According to r²SCAN+rVV10, the (101) surface of La5Ag4Cu (P4/mmm) (14.5 Å film) has a D(E) averaged from about 0.2 eV below to about 0.2 eV above E_F of 0.878 states/eV per atom. According to HISS, the (100) face of beta-ZrSi (slab thickness = 5.6 Å) has a D(E) averaged from about 0.2 eV below to about 0.2 eV above E_F of 0.538 states/eV per atom. At the HISS level, the (10-11) face of PtAg2 (P-3m1, #164) (slab thickness = 9.2 Å) (remark: doubtful) shows a D(E) averaged from about 0.2 eV below to about 0.2 eV above E_F of 0.274 states/eV per atom. At the r²SCAN-L level, RhSn4 (Ccce, #68) shows a D(E) averaged from about 0.2 eV below to about 0.2 eV above E_F of 0.361 states/eV per atom.